Calculated properties

When a Cr-on-Mg substitution (CrMg) in B1 MgO (charge 0, spin 2, about D4h symmetry, nucleus: Cr with 6 O at 2.07 to 2.20 Å, part of the defect and with the most spin) is calculated with hybrid DFT (HSE06) (remark: transition-metal guests' couplings missed their lab check; the orbital term is left out, and may be large), the smallest-magnitude principal value of the ⁵³Cr hyperfine tensor is 25.8 MHz, the intermediate-magnitude principal value of the ⁵³Cr hyperfine tensor is 25.8 MHz, the largest-magnitude principal HFCC A<sub>ii</sub>(⁵³Cr) is 46.7 MHz and the core-polarisation term in a<sub>iso</sub>(⁵³Cr) is 51.9 MHz.